Calculated properties

When an O atom (bonded to 2 In, 1 Ga and 1 Zn; 3.25 Å from the defect) at interstitial H (charge -1; as a hydroxyl; nearest metals Zn at 2.3 Å, Ga at 2.3 Å, Ga at 2.5 Å, Ga at 2.6 Å and Zn at 2.9 Å) in InGaZnO4 (amorphous) is calculated with LAK on r2SCAN geometries (remark: such values missed their lab check; a learned potential made the glass; it may ionize in a larger cell; metals trap two of the electrons, and in HSE06 such forms are almost never as stable as charge +1), the quadrupole coupling C_Q of ¹⁷O is 1.89 MHz.